the gas-phase ligand exchange NbH3F2 + AlH3 → NbH4F + AlH2F
functional: ωB97M-V//ωB97X-D3(BJ)
remark: not checked against measurements
enthalpy of reaction at 298 K: 41.1 kJ mol⁻¹
reaction Gibbs free energy (T = 100 °C, p = 1 bar): 32.1 kJ mol⁻¹
reaction Gibbs free energy (T = 200 °C, p = 1 bar): 29.6 kJ mol⁻¹
reaction Gibbs free energy (T = 300 °C, p = 1 bar): 27.1 kJ mol⁻¹
reaction Gibbs free energy (T = 400 °C, p = 1 bar): 24.5 kJ mol⁻¹

SiHF$_{3}$ + H$_{2}$ → SiH$_{2}$F$_{2}$ + HF (gas-phase protonolysis)
functional: PW6B95-D3(BJ)//ωB97X-D3(BJ)
enthalpy of reaction at 298 K: 148.1 kJ mol⁻¹

the gas-phase reaction Ru(cymene) + Si(OH)4 → RuH(OSi(OH)3)(cymene), second reactant: a molecular model of a silanol, in a model with no Si-H; surface modeled: silica; cymene: p-cymene
functional: ωB97M-V//ωB97X-D3(BJ) (ωB97X-V for some structures)
remark: not checked against measurements; the new group bends back onto the metal, which a surface may not allow
enthalpy of reaction at 298 K: -199.5 kJ mol⁻¹
reaction Gibbs free energy (T = 100 °C, p = 1 bar): -117.2 kJ mol⁻¹
reaction Gibbs free energy (T = 200 °C, p = 1 bar): -94.2 kJ mol⁻¹
reaction Gibbs free energy (T = 300 °C, p = 1 bar): -71.0 kJ mol⁻¹
reaction Gibbs free energy (T = 400 °C, p = 1 bar): -47.9 kJ mol⁻¹

gas-phase protolysis Cu(hfac)(cod) + HI → Cu(cod)I + Hhfac, Hhfac: hexafluoroacetylacetone (enol), cod: 1,5-cyclooctadiene, hfac: hexafluoroacetylacetonate
functional: r2SCAN-D4//ωB97X-D3(BJ)
remark: the same calculation in ωB97M-V missed its lab check on transition metals' reaction enthalpies
enthalpy of reaction at 298 K: 5.9 kJ mol⁻¹

the gas-phase abstraction Ni(tmeda)Cl2 + O → Ni(CH3N(CH3)CH2CHN(CH3)CH3)Cl2 + OH, tmeda: tetramethylethylenediamine
functional: r2SCAN-D4//ωB97X-D3(BJ)
remark: the same calculation in ωB97M-V missed its lab check on transition metals' reaction enthalpies; spin-contaminated
enthalpy of reaction at 298 K: -107.2 kJ mol⁻¹

SnCl$_{2}$ + CH$_{3}$CH$_{2}$OH → Sn(CH$_{3}$CH$_{2}$O)Cl + HCl (gas-phase protonolysis)
functional: PW6B95-D3(BJ)//ωB97X-D3(BJ)
enthalpy of reaction at 298 K: 51.1 kJ mol⁻¹

homogeneous gas-phase silylation step Ta(CH$_{3}$O)$_{5}$ + Si$_{2}$H$_{6}$ → Ta(CH$_{3}$O)$_{4}$(SiH$_{3}$) + SiH$_{3}$OCH$_{3}$
functional: ωB97M-V//ωB97X-D3(BJ)
remark: not checked against measurements
enthalpy of reaction at 298 K: 35.5 kJ mol⁻¹
reaction Gibbs free energy (T = 100 °C, p = 1 bar): 30.0 kJ mol⁻¹
reaction Gibbs free energy (T = 200 °C, p = 1 bar): 29.0 kJ mol⁻¹
reaction Gibbs free energy (T = 300 °C, p = 1 bar): 28.1 kJ mol⁻¹
reaction Gibbs free energy (T = 400 °C, p = 1 bar): 27.3 kJ mol⁻¹

gas-phase oxidative addition Rh(MeCp) + CH3OH → RhH(CH3O)(MeCp)
functional: PBE0-D3(BJ)//ωB97X-D3(BJ)
remark: the same calculation in ωB97M-V missed its lab check on transition metals' reaction enthalpies
enthalpy of reaction at 298 K: -112.1 kJ mol⁻¹